Relaxed structures from a DFT study of a Si vacancy near the interface of pseudomorphic Ge on Si(001)

They can include metastable forms and reference structures, such as a clean host or a free molecule. Learned potentials proposed many of the starting structures, and made any amorphous part.

A periodic cell (Ge120Si119, charge -2), relaxed in r2SCAN:
239
Lattice="12.174 0 0 0 12.174 0 0 0 33.8162" pbc="T T T"
Ge 7.91 0.622 0.701
Ge 11.559 1.839 0.703
Ge 3.038 3.055 0.702
Ge 6.689 4.273 0.701
Ge 10.339 5.491 0.702
Ge 1.821 6.706 0.705
Ge 5.475 7.925 0.705
Ge 9.127 9.142 0.705
Ge 0.606 10.358 0.706
Ge 4.259 11.579 0.701
Ge 12.17 0.01 2.171
Ge 3.648 1.226 2.171
Ge 7.299 2.444 2.17
Ge 10.95 3.662 2.171
Ge 2.431 4.877 2.172
Ge 6.084 6.095 2.173
Ge 9.736 7.313 2.174
Ge 1.215 8.53 2.174
Ge 4.868 9.749 2.171
Ge 8.518 10.967 2.171
Ge 1.825 0.608 3.634
Ge 5.477 1.825 3.634
Ge 9.128 3.044 3.634
Ge 0.607 4.26 3.633
Ge 4.26 5.478 3.635
Ge 7.913 6.695 3.636
Ge 11.565 7.912 3.636
Ge 3.045 9.13 3.634
Ge 6.696 10.348 3.635
Ge 10.348 11.565 3.634
Ge 9.739 1.215 5.098
Ge 1.217 2.431 5.099
Ge 4.87 3.649 5.1
Ge 8.523 4.866 5.101
Ge 0.002 6.083 5.101
Ge 3.654 7.301 5.101
Ge 7.305 8.518 5.101
Ge 10.957 9.736 5.1
Ge 2.434 10.952 5.1
Ge 6.086 12.17 5.101
Ge 7.916 0.596 6.562
Ge 11.568 1.813 6.562
Ge 3.047 3.031 6.564
Ge 6.699 4.249 6.564
Ge 10.355 5.464 6.565
Ge 1.831 6.682 6.566
Ge 5.482 7.9 6.565
Ge 9.134 9.116 6.566
Ge 0.612 10.333 6.565
Ge 4.262 11.55 6.565
Ge 3.655 1.201 8.028
Ge 7.309 2.42 8.028
Ge 10.966 3.635 8.031
Ge 2.442 4.853 8.032
Ge 6.093 6.071 8.032
Ge 9.746 7.286 8.031
Ge 1.221 8.504 8.033
Ge 4.871 9.721 8.032
Ge 8.525 10.941 8.028
Ge 0.003 12.158 8.028
Ge 1.832 0.584 9.493
Ge 5.486 1.801 9.491
Ge 9.14 3.018 9.491
Ge 0.622 4.232 9.5
Ge 4.271 5.454 9.497
Ge 7.924 6.668 9.495
Ge 11.573 7.883 9.499
Ge 3.048 9.101 9.5
Ge 6.702 10.324 9.492
Ge 10.354 11.539 9.492
Ge 9.748 1.191 10.956
Ge 1.234 2.403 10.969
Ge 4.883 3.623 10.96
Ge 8.535 4.838 10.962
Ge 0.008 6.052 10.967
Ge 3.655 7.271 10.969
Ge 7.315 8.495 10.954
Ge 10.964 9.711 10.959
Ge 2.439 10.93 10.959
Ge 6.095 12.148 10.957
Ge 7.925 0.572 12.42
Ge 11.575 1.788 12.423
Ge 3.068 3.003 12.434
Ge 6.714 4.215 12.425
Ge 10.36 5.434 12.434
Ge 1.833 6.645 12.439
Ge 5.492 7.881 12.417
Ge 9.14 9.096 12.422
Ge 0.617 10.31 12.424
Ge 4.269 11.537 12.419
Ge 3.687 1.18 13.907
Ge 7.326 2.388 13.898
Ge 10.965 3.6 13.903
Ge 2.436 4.808 13.911
Ge 6.1 6.047 13.872
Ge 9.75 7.267 13.887
Ge 1.223 8.48 13.889
Ge 4.883 9.709 13.875
Ge 8.54 10.923 13.888
Ge 0.009 12.136 13.888
Ge 1.84 0.578 15.34
Ge 4.282 5.431 15.338
Ge 7.921 6.648 15.34
Ge 3.06 9.094 15.332
Ge 6.707 10.314 15.34
Ge 5.527 1.76 15.385
Ge 9.151 2.966 15.376
Ge 0.61 4.176 15.385
Ge 11.572 7.872 15.355
Ge 10.365 11.516 15.359
Ge 4.89 3.608 16.811
Ge 8.535 4.817 16.801
Ge 0.002 6.03 16.811
Ge 3.663 7.262 16.792
Ge 7.316 8.484 16.791
Ge 10.972 9.694 16.833
Ge 2.452 10.925 16.787
Ge 9.767 1.141 16.868
Ge 1.191 2.333 16.878
Ge 6.174 12.11 16.876
Si 3.052 3.011 18.203
Si 6.725 4.195 18.221
Si 10.355 5.4 18.218
Si 1.834 6.666 18.194
Si 5.487 7.879 18.194
Si 9.12 9.084 18.216
Si 0.642 10.337 18.212
Si 4.276 11.537 18.193
Si 8.025 0.453 18.347
Si 11.572 1.643 18.349
Si 3.672 1.197 19.55
Si 2.434 4.847 19.546
Si 6.108 6.05 19.549
Si 9.77 7.257 19.537
Si 1.199 8.49 19.532
Si 4.863 9.712 19.546
Si 7.362 2.358 19.578
Si 10.966 3.565 19.575
Si 8.728 10.802 19.78
Si 12.097 11.94 19.782
Si 1.827 0.617 20.884
Si 5.5 1.8 20.908
Si 0.581 4.327 20.909
Si 4.26 5.476 20.898
Si 7.939 6.656 20.903
Si 11.464 8.194 20.882
Si 3.015 9.147 20.892
Si 6.705 10.305 20.88
Si 9.196 2.867 20.969
Si 10.658 10.63 21.593
Si 1.194 2.463 22.247
Si 4.873 3.646 22.25
Si 8.552 4.793 22.241
Si 12.112 6.251 22.183
Si 3.635 7.321 22.242
Si 9.844 0.921 22.269
Si 7.306 8.505 22.264
Si 2.428 10.991 22.267
Si 6.118 12.148 22.258
Si 9.205 9.349 23.378
Si 0.413 10.488 23.379
Si 7.934 0.633 23.617
Si 11.536 1.862 23.612
Si 3.025 3.071 23.597
Si 6.697 4.275 23.602
Si 10.341 5.553 23.575
Si 1.772 6.761 23.571
Si 5.461 7.926 23.599
Si 4.268 11.583 23.601
Si 9.733 7.468 24.816
Si 1.116 8.659 24.819
Si 0.01 0.038 24.941
Si 10.951 3.719 24.936
Si 2.408 4.923 24.931
Si 8.494 10.964 24.946
Si 3.646 1.243 24.957
Si 7.296 2.456 24.96
Si 6.08 6.112 24.951
Si 4.856 9.759 24.959
Si 7.935 6.782 26.241
Si 11.54 7.977 26.247
Si 2.967 9.182 26.242
Si 1.817 0.64 26.316
Si 5.468 1.859 26.317
Si 9.128 3.092 26.3
Si 0.598 4.304 26.307
Si 4.24 5.515 26.299
Si 6.68 10.373 26.32
Si 10.336 11.601 26.285
Si 8.521 4.941 27.628
Si 12.155 6.15 27.633
Si 3.608 7.358 27.628
Si 6.073 0.028 27.674
Si 9.733 1.252 27.654
Si 1.21 2.473 27.667
Si 4.85 3.691 27.667
Si 7.292 8.549 27.665
Si 10.943 9.778 27.65
Si 2.424 10.985 27.665
Si 7.908 0.643 29.022
Si 11.556 1.857 29.024
Si 3.031 3.077 29.035
Si 6.693 4.312 29.002
Si 10.341 5.522 29.009
Si 1.805 6.734 29.012
Si 5.448 7.944 29.005
Si 9.122 9.161 29.021
Si 0.594 10.375 29.023
Si 4.248 11.589 29.032
Si 12.165 0.028 30.387
Si 3.64 1.244 30.391
Si 7.297 2.477 30.373
Si 10.946 3.689 30.377
Si 2.418 4.907 30.384
Si 6.065 6.121 30.377
Si 9.73 7.336 30.386
Si 1.206 8.552 30.389
Si 4.861 9.762 30.389
Si 8.515 10.986 30.386
Si 5.475 1.853 31.744
Si 9.123 3.072 31.745
Si 4.248 5.502 31.75
Si 7.899 6.721 31.744
Si 1.817 0.63 31.756
Si 0.597 4.287 31.75
Si 11.557 7.935 31.754
Si 3.036 9.151 31.754
Si 6.691 10.369 31.751
Si 10.341 11.588 31.753
Si 6.082 0.023 33.106
Si 9.732 1.241 33.107
Si 1.207 2.457 33.111
Si 4.86 3.672 33.108
Si 8.51 4.893 33.106
Si 12.165 6.107 33.114
Si 3.645 7.324 33.114
Si 7.299 8.542 33.112
Si 10.95 9.759 33.114
Si 2.429 10.975 33.113

A periodic cell (Ge120Si119, charge -2), relaxed in r2SCAN:
239
Lattice="12.174 0 0 0 12.174 0 0 0 33.8162" pbc="T T T"
Ge 7.929 0.615 0.705
Ge 11.582 1.832 0.702
Ge 3.06 3.051 0.702
Ge 6.711 4.266 0.704
Ge 10.365 5.483 0.703
Ge 1.842 6.702 0.702
Ge 5.493 7.919 0.704
Ge 9.145 9.136 0.705
Ge 0.625 10.355 0.703
Ge 4.278 11.574 0.702
Ge 0.007 0.003 2.172
Ge 3.66 1.222 2.171
Ge 7.311 2.438 2.174
Ge 10.964 3.654 2.172
Ge 2.442 4.874 2.172
Ge 6.094 6.09 2.172
Ge 9.746 7.306 2.172
Ge 1.224 8.525 2.171
Ge 4.876 9.743 2.171
Ge 8.528 10.959 2.174
Ge 1.831 0.611 3.633
Ge 5.482 1.827 3.636
Ge 9.135 3.045 3.635
Ge 0.613 4.264 3.635
Ge 4.265 5.48 3.634
Ge 7.917 6.697 3.635
Ge 11.569 7.916 3.634
Ge 3.048 9.133 3.633
Ge 6.699 10.348 3.635
Ge 10.352 11.567 3.635
Ge 9.733 1.216 5.101
Ge 1.214 2.434 5.098
Ge 4.866 3.652 5.099
Ge 8.517 4.868 5.101
Ge 12.167 6.088 5.1
Ge 3.647 7.304 5.099
Ge 7.299 8.519 5.101
Ge 10.95 9.738 5.101
Ge 2.429 10.955 5.098
Ge 6.08 12.169 5.101
Ge 7.904 0.604 6.565
Ge 11.559 1.825 6.561
Ge 3.038 3.041 6.562
Ge 6.689 4.257 6.565
Ge 10.338 5.479 6.566
Ge 1.818 6.695 6.563
Ge 5.47 7.909 6.566
Ge 9.121 9.129 6.566
Ge 0.601 10.347 6.562
Ge 4.252 11.558 6.565
Ge 3.637 1.21 8.026
Ge 7.286 2.426 8.031
Ge 10.943 3.648 8.026
Ge 2.419 4.864 8.026
Ge 6.071 6.079 8.032
Ge 9.719 7.301 8.035
Ge 1.201 8.518 8.029
Ge 4.849 9.729 8.035
Ge 8.501 10.951 8.034
Ge 12.157 12.169 8.027
Ge 1.809 0.602 9.489
Ge 5.456 1.815 9.496
Ge 9.114 3.035 9.488
Ge 0.592 4.255 9.491
Ge 4.241 5.468 9.493
Ge 7.888 6.695 9.501
Ge 11.547 7.91 9.493
Ge 3.02 9.116 9.503
Ge 6.67 10.342 9.5
Ge 10.329 11.56 9.492
Ge 9.714 1.21 10.958
Ge 1.19 2.424 10.956
Ge 4.833 3.637 10.96
Ge 8.499 4.857 10.951
Ge 12.153 6.08 10.955
Ge 3.62 7.281 10.969
Ge 7.262 8.517 10.973
Ge 10.929 9.733 10.96
Ge 2.406 10.949 10.958
Ge 6.053 12.164 10.969
Ge 7.886 0.599 12.421
Ge 11.541 1.81 12.422
Ge 3.005 3.025 12.432
Ge 6.665 4.248 12.406
Ge 10.326 5.468 12.411
Ge 1.797 6.661 12.441
Ge 5.426 7.915 12.442
Ge 9.096 9.127 12.422
Ge 0.58 10.342 12.422
Ge 4.219 11.558 12.436
Ge 3.59 1.2 13.912
Ge 7.266 2.428 13.876
Ge 10.932 3.643 13.878
Ge 2.374 4.821 13.923
Ge 6.051 6.068 13.873
Ge 9.709 7.291 13.87
Ge 1.196 8.51 13.876
Ge 4.795 9.74 13.92
Ge 8.492 10.952 13.894
Ge 12.135 12.159 13.897
Ge 5.437 1.817 15.334
Ge 9.101 3.034 15.322
Ge 4.225 5.457 15.337
Ge 7.878 6.685 15.324
Ge 11.543 7.899 15.316
Ge 6.648 10.348 15.341
Ge 1.764 0.582 15.398
Ge 0.553 4.172 15.41
Ge 2.951 9.161 15.407
Ge 10.314 11.552 15.367
Ge 9.705 1.233 16.808
Ge 4.808 3.625 16.811
Ge 8.493 4.861 16.787
Ge 12.152 6.074 16.783
Ge 3.628 7.297 16.789
Ge 7.284 8.515 16.785
Ge 10.964 9.708 16.805
Ge 6.016 12.168 16.81
Ge 1.067 2.316 16.946
Ge 2.256 10.952 16.945
Si 7.877 0.58 18.176
Si 2.975 2.988 18.222
Si 6.663 4.242 18.19
Si 10.328 5.484 18.186
Si 1.813 6.681 18.186
Si 5.462 7.917 18.183
Si 9.109 9.154 18.17
Si 4.183 11.561 18.217
Si 11.414 1.605 18.44
Si 0.376 10.44 18.437
Si 7.269 2.41 19.538
Si 10.918 3.641 19.518
Si 2.415 4.854 19.541
Si 6.09 6.091 19.531
Si 9.762 7.334 19.524
Si 1.232 8.527 19.515
Si 4.94 9.769 19.541
Si 8.808 11.06 19.518
Si 3.481 1.153 19.609
Si 11.231 11.862 20.237
Si 6.866 10.414 20.816
Si 1.532 0.504 20.902
Si 5.41 1.799 20.88
Si 9.117 3.045 20.903
Si 0.588 4.234 20.893
Si 4.261 5.479 20.885
Si 7.935 6.716 20.875
Si 11.606 7.925 20.9
Si 3.079 9.158 20.88
Si 9.954 1.142 22.019
Si 11.1 9.939 22.016
Si 6.166 0.008 22.212
Si 1.245 2.415 22.25
Si 4.889 3.654 22.238
Si 8.537 4.89 22.235
Si 0.023 6.082 22.236
Si 3.686 7.327 22.232
Si 7.374 8.579 22.205
Si 2.475 10.988 22.247
Si 8.078 0.619 23.457
Si 9.27 9.235 23.454
Si 11.574 1.856 23.579
Si 3.068 3.054 23.593
Si 6.724 4.272 23.588
Si 10.373 5.494 23.594
Si 1.857 6.706 23.59
Si 5.538 7.943 23.567
Si 0.651 10.341 23.575
Si 4.331 11.574 23.571
Si 0.038 0.015 24.919
Si 3.703 1.222 24.935
Si 7.392 2.416 24.88
Si 6.126 6.112 24.936
Si 9.795 7.382 24.878
Si 4.915 9.753 24.942
Si 8.588 10.984 24.884
Si 10.984 3.668 24.954
Si 2.471 4.883 24.951
Si 1.251 8.533 24.951
Si 1.863 0.617 26.288
Si 5.551 1.83 26.264
Si 9.161 3.058 26.301
Si 0.64 4.277 26.308
Si 4.301 5.5 26.303
Si 7.971 6.741 26.263
Si 11.597 7.927 26.299
Si 3.085 9.141 26.301
Si 6.761 10.368 26.27
Si 10.39 11.581 26.286
Si 6.134 0.009 27.644
Si 4.923 3.657 27.639
Si 8.556 4.902 27.64
Si 7.347 8.544 27.648
Si 9.773 1.227 27.657
Si 1.255 2.442 27.657
Si 0.027 6.102 27.666
Si 3.688 7.32 27.669
Si 10.988 9.756 27.658
Si 2.469 10.969 27.659
Si 7.948 0.62 29.021
Si 11.599 1.835 29.021
Si 3.088 3.053 29.009
Si 6.733 4.285 29.012
Si 10.375 5.489 29.023
Si 1.856 6.711 29.026
Si 5.519 7.931 29.019
Si 9.164 9.144 29.024
Si 0.64 10.359 29.022
Si 4.301 11.578 29.012
Si 0.027 0.009 30.387
Si 3.685 1.227 30.379
Si 7.334 2.451 30.378
Si 10.982 3.66 30.385
Si 2.466 4.876 30.379
Si 6.115 6.101 30.384
Si 9.764 7.314 30.388
Si 1.243 8.534 30.39
Si 4.899 9.753 30.383
Si 8.548 10.967 30.389
Si 1.855 0.619 31.747
Si 5.506 1.84 31.746
Si 0.636 4.268 31.746
Si 4.285 5.49 31.748
Si 3.07 9.142 31.75
Si 9.155 3.052 31.751
Si 7.937 6.705 31.753
Si 11.588 7.921 31.754
Si 6.72 10.359 31.753
Si 10.373 11.574 31.753
Si 6.106 0.011 33.11
Si 9.757 1.224 33.112
Si 1.237 2.441 33.109
Si 4.888 3.661 33.109
Si 8.54 4.875 33.112
Si 0.02 6.091 33.11
Si 3.67 7.313 33.11
Si 7.321 8.529 33.113
Si 10.974 9.745 33.114
Si 2.455 10.966 33.11

A periodic cell (Ge120Si119, charge -2), relaxed in r2SCAN:
239
Lattice="12.174 0 0 0 12.174 0 0 0 33.8162" pbc="T T T"
Ge 7.894 0.603 0.703
Ge 11.549 1.822 0.705
Ge 3.027 3.039 0.704
Ge 6.678 4.256 0.703
Ge 10.329 5.475 0.704
Ge 1.809 6.691 0.704
Ge 5.46 7.907 0.702
Ge 9.112 9.126 0.703
Ge 0.591 10.343 0.705
Ge 4.242 11.558 0.702
Ge 3.643 1.214 2.171
Ge 7.296 2.433 2.172
Ge 10.948 3.652 2.172
Ge 2.426 4.868 2.173
Ge 6.078 6.084 2.172
Ge 9.729 7.304 2.173
Ge 1.209 8.52 2.174
Ge 4.86 9.736 2.172
Ge 8.513 10.955 2.172
Ge 12.166 12.173 2.174
Ge 1.821 0.609 3.635
Ge 5.472 1.825 3.633
Ge 9.125 3.041 3.634
Ge 0.603 4.261 3.636
Ge 4.255 5.477 3.634
Ge 7.907 6.693 3.635
Ge 11.559 7.912 3.635
Ge 3.037 9.131 3.636
Ge 6.689 10.346 3.633
Ge 10.342 11.564 3.635
Ge 6.09 0.001 5.098
Ge 9.743 1.219 5.101
Ge 1.221 2.438 5.102
Ge 4.872 3.653 5.1
Ge 8.526 4.869 5.1
Ge 0.002 6.089 5.101
Ge 3.654 7.306 5.1
Ge 7.306 8.523 5.098
Ge 10.96 9.741 5.101
Ge 2.439 10.961 5.102
Ge 7.918 0.61 6.563
Ge 11.573 1.827 6.567
Ge 3.05 3.048 6.567
Ge 6.702 4.262 6.563
Ge 10.355 5.477 6.566
Ge 1.831 6.7 6.566
Ge 5.482 7.916 6.562
Ge 9.135 9.132 6.562
Ge 0.616 10.352 6.565
Ge 4.268 11.573 6.566
Ge 0.018 0.006 8.034
Ge 3.671 1.228 8.036
Ge 7.318 2.438 8.029
Ge 10.975 3.655 8.035
Ge 2.449 4.877 8.032
Ge 6.101 6.092 8.027
Ge 9.751 7.308 8.026
Ge 1.234 8.53 8.031
Ge 4.883 9.746 8.027
Ge 8.537 10.961 8.028
Ge 1.85 0.614 9.5
Ge 5.5 1.84 9.503
Ge 9.146 3.046 9.493
Ge 0.631 4.261 9.502
Ge 4.279 5.488 9.494
Ge 7.928 6.702 9.492
Ge 11.58 7.921 9.488
Ge 3.064 9.141 9.497
Ge 6.711 10.354 9.489
Ge 10.365 11.57 9.493
Ge 6.114 0.007 10.958
Ge 9.765 1.224 10.96
Ge 1.258 2.439 10.973
Ge 4.9 3.675 10.969
Ge 8.541 4.876 10.955
Ge 0.021 6.099 10.951
Ge 3.687 7.319 10.961
Ge 7.33 8.532 10.956
Ge 10.979 9.746 10.958
Ge 2.467 10.966 10.97
Ge 7.94 0.613 12.423
Ge 11.598 1.828 12.422
Ge 3.094 3.041 12.443
Ge 6.723 4.294 12.441
Ge 10.368 5.488 12.411
Ge 1.855 6.707 12.406
Ge 5.516 7.931 12.432
Ge 9.153 9.146 12.423
Ge 0.634 10.357 12.421
Ge 4.301 11.571 12.436
Ge 0.028 0.004 13.894
Ge 3.725 1.216 13.921
Ge 7.324 2.446 13.877
Ge 10.985 3.665 13.87
Ge 2.469 4.888 13.873
Ge 6.146 6.135 13.924
Ge 9.762 7.313 13.878
Ge 1.254 8.528 13.876
Ge 4.931 9.756 13.912
Ge 8.559 10.971 13.898
Ge 1.872 0.608 15.342
Ge 9.151 3.056 15.317
Ge 0.641 4.271 15.324
Ge 4.295 5.498 15.338
Ge 11.592 7.921 15.322
Ge 3.084 9.139 15.334
Ge 5.569 1.794 15.408
Ge 7.967 6.783 15.411
Ge 6.757 10.373 15.399
Ge 10.38 11.578 15.367
Ge 9.73 1.247 16.806
Ge 1.236 2.441 16.786
Ge 4.892 3.658 16.79
Ge 8.542 4.88 16.784
Ge 0.027 6.095 16.788
Ge 3.712 7.331 16.811
Ge 10.989 9.723 16.808
Ge 2.505 10.962 16.809
Ge 6.264 0.003 16.946
Ge 7.453 8.638 16.947
Si 11.585 1.802 18.171
Si 3.058 3.038 18.184
Si 6.707 4.273 18.187
Si 10.365 5.471 18.186
Si 1.857 6.714 18.19
Si 5.545 7.967 18.222
Si 0.644 10.376 18.175
Si 4.337 11.568 18.218
Si 8.145 0.515 18.44
Si 9.279 9.352 18.44
Si 3.58 1.186 19.542
Si 7.288 2.429 19.517
Si 10.932 3.622 19.526
Si 2.43 4.865 19.532
Si 6.105 6.101 19.542
Si 9.775 7.316 19.519
Si 1.251 8.546 19.538
Si 11.888 12.069 19.517
Si 5.038 9.801 19.609
Si 9.464 11.271 20.232
Si 1.654 0.543 20.817
Si 5.441 1.799 20.881
Si 9.088 3.032 20.902
Si 0.585 4.24 20.876
Si 4.259 5.478 20.885
Si 7.932 6.723 20.893
Si 11.577 7.913 20.904
Si 3.109 9.157 20.88
Si 6.987 10.452 20.899
Si 9.595 1.018 22.017
Si 10.742 9.817 22.018
Si 1.146 2.378 22.206
Si 4.834 3.63 22.233
Si 8.497 4.875 22.237
Si 12.157 6.068 22.235
Si 3.632 7.303 22.238
Si 7.276 8.543 22.248
Si 2.353 10.948 22.213
Si 6.045 12.142 22.246
Si 11.423 1.724 23.455
Si 0.442 10.34 23.459
Si 7.868 0.618 23.575
Si 2.982 3.015 23.568
Si 6.662 4.252 23.591
Si 10.321 5.464 23.594
Si 1.795 6.686 23.588
Si 5.452 7.904 23.592
Si 9.12 9.104 23.578
Si 4.188 11.558 23.571
Si 3.604 1.205 24.942
Si 10.898 3.577 24.879
Si 2.394 4.847 24.936
Si 1.129 8.543 24.88
Si 4.816 9.736 24.935
Si 8.482 10.945 24.919
Si 12.105 12.15 24.886
Si 7.269 2.425 24.952
Si 6.049 6.076 24.952
Si 9.71 7.292 24.953
Si 1.759 0.592 26.27
Si 5.435 1.818 26.301
Si 9.096 3.032 26.301
Si 0.548 4.218 26.263
Si 4.219 5.459 26.303
Si 7.88 6.683 26.307
Si 11.533 7.902 26.3
Si 2.969 9.129 26.265
Si 6.657 10.342 26.288
Si 10.303 11.553 26.287
Si 1.172 2.416 27.649
Si 12.137 6.058 27.64
Si 3.597 7.302 27.639
Si 2.385 10.95 27.645
Si 9.706 1.204 27.659
Si 4.832 3.64 27.67
Si 8.492 4.858 27.667
Si 7.265 8.517 27.657
Si 10.92 9.732 27.657
Si 6.051 12.165 27.659
Si 7.879 0.6 29.023
Si 11.529 1.816 29.025
Si 3.001 3.028 29.019
Si 6.664 4.249 29.026
Si 10.319 5.471 29.024
Si 1.786 6.675 29.011
Si 5.432 7.907 29.009
Si 9.095 9.124 29.021
Si 0.571 10.339 29.022
Si 4.218 11.555 29.012
Si 3.62 1.206 30.383
Si 7.277 2.426 30.39
Si 10.93 3.645 30.389
Si 2.405 4.858 30.384
Si 6.054 6.084 30.379
Si 9.712 7.3 30.386
Si 1.185 8.508 30.378
Si 4.835 9.732 30.379
Si 8.492 10.95 30.387
Si 12.145 12.166 30.389
Si 4.234 5.469 31.748
Si 7.884 6.691 31.747
Si 3.013 9.119 31.746
Si 6.665 10.34 31.747
Si 1.799 0.6 31.753
Si 5.449 1.817 31.75
Si 9.105 3.038 31.754
Si 0.583 4.254 31.754
Si 11.539 7.907 31.752
Si 10.321 11.559 31.754
Si 9.72 1.213 33.114
Si 1.198 2.429 33.113
Si 4.849 3.646 33.11
Si 8.5 4.867 33.11
Si 12.153 6.083 33.113
Si 3.631 7.297 33.109
Si 7.282 8.518 33.109
Si 10.937 9.735 33.113
Si 2.413 10.947 33.11
Si 6.065 12.167 33.11
